First-principles data

r²SCAN+rVV10 run on glassy GeO2, reaction Ge-O + NH3 → Ge-NH2 + H-O of one molecule with one Ge-O bond, reactant geometry with the molecule by one typical bond, r(Ge–O) = 1.77 Å, θ(Ge–O–Ge) = 113°, CN(attacked Ge) = 4 O, CN(leaving O) = 2 Ge (remark: a learned potential made the glass; other bonds change too) finished: distance from the attacked Ge to the leaving O = 1.77 Å, distance from the attacked Ge to the molecule's N = 4.27 Å, distance from the molecule's N to the transferred H = 1.02 Å, distance from the leaving O to the transferred H = 5.40 Å